Computed values

hexagonal Ce₃Ga₃Ge₂O₁₀S₃ [P6̄2c, #190] / SCAN / spin moment at the Ce site: 0.92 Bohr magnetons